{"formula": "w-aluminum nitride", "case": "Co_Al center, charge -1, spin 3/2, about C3v symmetry, nucleus: N with 3 Al at 1.84 Å and 1 Co at 2.03 Å, 2.03 Å from the atom with the most spin", "xc": "PBEsol on HSE06 geometries", "¹⁴N isotropic hyperfine coupling constant [MHz]": 3.74, "¹⁴N anisotropic hyperfine constant b (A∥ = a + 2b) [MHz]": 1.10, "¹⁴N quadrupole coupling constant e²qQ/h [MHz]": 0.60, "net spin within the atom's Voronoi cell [electrons]": 0.098}
{"formula": "clean (110) facet of RuO₂", "case": "ordered monolayer of the thiol C18H38S (R-SH → RS* + H*, R = octadecyl, H* on a surface anion), 2.55 molecules/nm², 1 per cell", "xc": "rev-vdW-DF2", "remark": "this kind of calculation missed its lab check; r2SCAN+rVV10's magnetism here may be an artefact; such tilts were far too large; without spin, though the layer may be magnetic", "θ_tilt of the chains (vs surface normal) [deg]": 64}
{"formula": "o-hafnium dioxide", "sg": "Pca2₁, #29", "case": "Oᵢ–Ti_Hf complex, charge +1, spin 1/2, about C1 symmetry, nucleus: Hf with 7 O at 2.03 to 2.25 Å, 4.61 Å from the atom with the most spin", "xc": "PBEsol on HSE06 geometries", "remark": "this charge is never the stable one; the electron may be partly the host's own", "net spin within the atom's Voronoi cell [electrons]": 0.002}
{"formula": "one Si atom on free-standing monolayer 1H-MoS2 with two S vacancies, one in each face and as close as they can be", "xc": "HSE06-D3(BJ) on r²SCAN+rVV10 geometries", "remark": "barely checked against measurements", "binding energy at the most stable site (relative to the free atom, positive if bound) [eV]": 4.93}